Calculated properties

| formula | symmetry | case | theory | remark | result |
|---|---|---|---|---|---|
| O2PbSn | P2_1/m | 2/2 SL | r2SCAN+D3(BJ) | - | volume 18.7 Å^3/atom |
| AlIrTa3Zr3 | R32 | 2/2 SL | GGA-PBEsol | - | near-Fermi-level density of states (DOS, window half-width ≈ 0.4 eV) 0.814 states/eV per atom |
| LiNbO3-type ZnGeO3 | R3c | - | PBEsol+D3 | doubtful: it includes the strain energy of another functional's geometry | E_form -1.67 eV atom⁻¹ |
| Ti2CoSb | P21/m | - | PET-OMat-S (machine-learned potential) | - | E_form -0.40 eV atom⁻¹ |
| AgAl2AuS4 | P3m1 | 2/2 SL | HSE | - | theoretical band gap 2.29 eV |
| AuCoCuNi2 | Pmn2_1 | 2/2 SL | GGA-PBEsol | - | E_form 0.11 eV atom⁻¹ |
| As2Au2BaSr | P-3m1 | 1/1 SL | GGA-PBEsol | - | arithmetic mean of the Voigt and Reuss shear moduli 36.14 GPa; aggregate Young's modulus Y (VRH) 90.74 GPa; frequency of the highest optical mode at Γ in the computed cell 163.4 cm^-1; isotropic Poisson ratio (VRH) 0.255; longitudinal wave velocity of the polycrystalline aggregate 3.631 km/s; polycrystalline transverse sound velocity 2.081 km/s |
| AlCo2GaGe2 | Pmc2_1 | 1/1 SL | r²SCAN | - | near-Fermi-level density of states (DOS, window half-width ≈ 0.4 eV) 0.526 states/eV per atom |
| Co2GeHfSi | I4mm | 1/1 SL | r²SCAN | - | E_form -0.54 eV atom⁻¹ |
| BRuY2Zn | P4/mmm | - | r2SCAN+SOC | doubtful: it includes the strain energy of another functional's geometry | E_form -0.34 eV atom⁻¹ |
| La2PdPtGe4 | Amm2 | 1 + 1 superlattice | MACE-MPA-0 (machine-learned potential) | - | volume 21.5 Å^3/atom |
| CaNaSb | F-43m | - | WC | - | E_form -0.77 eV atom⁻¹ |